Simulation summary

## Cu3Ni2 in No. 166, +3% strain along [0001], no Poisson relaxation
PBEsol results
density of states within about 0.2 eV of the Fermi energy: 0.710 states/eV per atom
near-EF spin polarization: -12.22 %
energy relative to the unstrained structure: 9.940 meV per atom
uniaxial stress (+ tensile, − compressive): 9.281 GPa

## VCuOTe in No. 129
PBEsol results
density of states within about 0.2 eV of the Fermi energy: 0.514 states/eV per atom
near-EF spin polarization: 74.99 %
largest local magnetic moment (spin contribution): 1.997 μ_B

## rocksalt TaC
PBEsol results
density of states within about 0.2 eV of the Fermi energy: 0.310 states/eV per atom
average band velocity magnitude at EF: 9.727 10⁵ m/s

## ReVS2Te2 in No. 187, (0001) in-plane biaxial strain of +2%
PBE+D3(BJ) results
density of states within about 0.2 eV of the Fermi energy: 0.620 states/eV per atom
energy relative to the unstrained structure: 8.816 meV per atom
mean in-plane stress σ∥ (positive = tensile): 3.441 GPa